Simulation summary

CsK3Au2Bi2 (space group Pm) was studied in Hartree-Fock, where its polycrystalline shear wave velocity equals 0.973 km s⁻¹ and its Debye characteristic temperature from elastic data equals 92.04 K.